First-principles data

- Li$_5$Sc$_4$TaIr$_4$ZnSn$_5$ (I$\bar{4}$): r²SCANh calculated E$_g$ 1.2 eV
- ZnGaON (P3m1): HSE06 N$_v$*K* (electrons, HSE06) 1, HSE06 electron effective mass along the lightest direction 0.21 mₑ, HSE06 electron effective mass along the heaviest direction 0.24 mₑ, assured electron complexity factor (HSE06) 1, assured electron density-of-states effective mass (HSE06) 0.22 mₑ, min[E$_{CB2}$(k) − E$_{CB1}$(k)] for k near the CBM (HSE06, up to 5 eV) 3.63 eV